Simulation summary

Calculations on tetragonal HfTa2Mn3 in I4/mmm (I4/mmm configuration, 56% heteroatomic pairs) with MACE-MPA-0 (machine-learned potential) yield a total-energy difference E − E(ordered P4/mmm) of 1.768 meV atom⁻¹.

Calculations on Cr2Pt9Cu in I4/mmm (I4/mmm order with 67% unlike pairs) with DFT-r2SCAN (remark: doubtful: it includes the strain energy of another functional's geometry) yield a total-energy difference E − E(ordered P4/mmm) of 3.320 meV atom⁻¹.